r²SCAN predicts that CsNaAu (I4/mmm, tetragonal) has a field gradient Vzz (Cs) of -3.59 ×10²¹ V/m², a field gradient's asymmetry (Cs) of 0.00, a quadrupole coupling size (Cs) of 0.298 MHz, a highest NQR line (Cs) of 0.064 MHz, a field gradient Vzz (Na) of -1.48 ×10²¹ V/m² and a field gradient's asymmetry (Na) of 0.17.
r²SCAN gives NiCu$_4$Ga (C2/m, monoclinic) a states at the Fermi level per eV per atom of its element (Ni 3d) of 0.75, a states at the Fermi level per eV per atom of its element (Cu 3d) of 0.12, a states at the Fermi level per eV per atom of its element (Ga 4s) of 0.10 and a states at the Fermi level per eV per atom of its element (Ga 4p) of 0.42.